Computed values

When ThSi (space group Pnma, orthorhombic) is calculated with PBE0, the E_form is -0.84 eV atom⁻¹. When ThSi (Pnma) is measured, the formation enthalpy is -126 kJ/mol, or -0.653 eV/atom (298 K).